tetragonal AgCuY2 [P4/mmm]
functional: DFT-r2SCAN
small-sphere absorption in water over the 400–700 nm range: 32 μm²/μm³
small-sphere absorption in water over the 700–1350 nm range: 6.8 μm²/μm³

MgCo6Ge6 [Immm]
functional: DFT-r2SCAN
small-sphere absorption in water over the 400–700 nm range: 13 μm²/μm³
small-sphere absorption in water over the 700–1350 nm range: 4.7 μm²/μm³

Pd5HgP [P4/mmm]
functional: DFT-r2SCAN
small-sphere absorption in water over the 400–700 nm range: 17 μm²/μm³
small-sphere absorption in water over the 700–1350 nm range: 5.0 μm²/μm³

cubic Co4NbZn [F-43m]
functional: DFT-r2SCAN
small-sphere absorption in water over the 400–700 nm range: 11 μm²/μm³
small-sphere absorption in water over the 700–1350 nm range: 3.9 μm²/μm³

tetragonal Pt4SiSr2Zn3 [P-4m2]
functional: DFT-r2SCAN
small-sphere absorption in water over the 400–700 nm range: 23 μm²/μm³
small-sphere absorption in water over the 700–1350 nm range: 4.9 μm²/μm³

Sc2NiPt3 [Cmmm]
functional: DFT-r2SCAN
small-sphere absorption in water over the 400–700 nm range: 12 μm²/μm³
small-sphere absorption in water over the 700–1350 nm range: 4.0 μm²/μm³

hexagonal Cu2Ga2YZr [P-6m2]
functional: DFT-r2SCAN
small-sphere absorption in water over the 400–700 nm range: 17 μm²/μm³
small-sphere absorption in water over the 700–1350 nm range: 7.0 μm²/μm³

orthorhombic Ag2Al6Ga [Immm]
functional: DFT-r2SCAN
small-sphere absorption in water over the 400–700 nm range: 5.7 μm²/μm³
small-sphere absorption in water over the 700–1350 nm range: 1.4 μm²/μm³

BaMgPt2In [I-4m2]
functional: DFT-r2SCAN
small-sphere absorption in water over the 400–700 nm range: 23 μm²/μm³
small-sphere absorption in water over the 700–1350 nm range: 7.2 μm²/μm³

tetragonal BaIn3Zn [I-4m2]
functional: DFT-r2SCAN
small-sphere absorption in water over the 400–700 nm range: 13 μm²/μm³
small-sphere absorption in water over the 700–1350 nm range: 5.8 μm²/μm³

monoclinic Ag5Sr5Zn2 [C2/m]
functional: DFT-r2SCAN
small-sphere absorption in water over the 400–700 nm range: 36 μm²/μm³
small-sphere absorption in water over the 700–1350 nm range: 5.9 μm²/μm³

tetragonal In4Pd15Y [P4/mmm]
functional: DFT-r2SCAN
small-sphere absorption in water over the 400–700 nm range: 16 μm²/μm³
small-sphere absorption in water over the 700–1350 nm range: 5.2 μm²/μm³

monoclinic Sb2Sn4Zr3 [C2]
functional: DFT-r2SCAN
small-sphere absorption in water over the 400–700 nm range: 11 μm²/μm³
small-sphere absorption in water over the 700–1350 nm range: 3.7 μm²/μm³

tetragonal AuCu9Pt2 [P4/mmm]
functional: DFT-r2SCAN
small-sphere absorption in water over the 400–700 nm range: 19 μm²/μm³
small-sphere absorption in water over the 700–1350 nm range: 3.9 μm²/μm³

Sr2Ga2Sn3 [C2/m]
functional: DFT-r2SCAN
small-sphere absorption in water over the 400–700 nm range: 11 μm²/μm³
small-sphere absorption in water over the 700–1350 nm range: 3.9 μm²/μm³

orthorhombic Ir2Mg5Y [Immm]
functional: DFT-r2SCAN
small-sphere absorption in water over the 400–700 nm range: 20 μm²/μm³
small-sphere absorption in water over the 700–1350 nm range: 4.5 μm²/μm³